Q: What does DFT (r2SCAN) give for Fe$_5$Co$_6$Al [#139]?
A: The calculated bandgap is 0.00 eV.

Q: What does anisotropic Eliashberg theory in r2SCAN give for Sc4TiN5 [C2/m] (spin-orbit: if heavy)?
A: The T$_c$ (anisotropic Eliashberg, r2SCAN, any SOC correction included) is 0.6 K.

Q: What does the Bethe-Salpeter equation for an X-ray absorption spectrum (on r2SCAN's bands) give for Zr$_3$GeO$_8$ [#121] (remark: at one of O's 2 sites)?
A: The BSE absorption cross-section at the first O K-edge peak is 1.45 Mb.

Q: What does AMSET without the carriers' screening of phonons (r2SCAN's bands fitted to HSE06's, with spin-orbit coupling) give for corundum-type In$_2$O$_3$ [#167]?
A: The AMSET-calculated hole mobility μ$_h$ at 600 K is 1 cm² V⁻¹ s⁻¹, the peak thermoelectric power factor (PF) for holes calculated with AMSET at 600 K is 8.1 μW/(cm K²), the p-type Seebeck coefficient S (10¹⁹ cm⁻³, 600 K, AMSET) is 656 μV/K, the dimensionless figure of merit at 600 K, optimized over hole concentration, for an assumed phonon thermal conductivity is 0.45, the AMSET hole mobility along the second-best axis at 600 K is 1 cm² V⁻¹ s⁻¹ and the intrinsic hole–polar-phonon scattering rate at 600 K is 305.2 per ps.

Q: What does strained cells' stresses (r2SCAN) give for Zn$_2$Al$_2$S$_5$ [#5] (temperature: 300, bands: hse06, carriers: electrons, doping: 19)?
A: The longitudinal modulus used as AMSET input is 91 GPa.

Q: What does r2SCAN+rVV10 give for AgHg2BS4 [Pmn21]?
A: The total magnetic moment per atom is 0.00 μB/atom.

Task: estimate the DFT (r2SCAN) result for GaZr4N3 [P63/mmc].
Answer: total magnetic moment per atom 0.00 μB/atom

Q: What does r2SCAN+rVV10 give for the (111) surface of RhZn6 [Cmmm]?
A: The work function Φ is 4.19 eV.

Q: What does DFT (r2SCAN) give for PrY$_3$Zn$_2$ [#11]?
A: The bandwidth of hyperbolic dispersion is 0.00 eV, the CIELAB chroma is 5, the color coordinate L* is 79, the redness (a*) is 1, the CIELAB yellow-blue coordinate b* is 5 and the lowest of the three principal plasma energies is 1.24 eV.

Task: estimate the PBE0 result for LuGaO3 [P63cm].
Answer: electronic part of the relative permittivity (ε$_{el}$) 3.72, frequency of the softest optical mode at the Brillouin-zone center 77 1/cm and highest phonon frequency at Γ with the non-analytical term correction 728 1/cm

Q: What does DFT (r2SCAN) give for In$_6$MoO$_{12}$ [#148]?
A: The total magnetic moment per atom is 0.00 μB/atom.

Task: estimate the r2SCAN, for the best-conducting or the mean polarisation result for CuRuO$_4$ [#65] (remark: above a zero of ε1 at 1.71 eV that is too damped to count).
Answer: lowest plasmon energy (best-conducting or mean polarization) 4.47 eV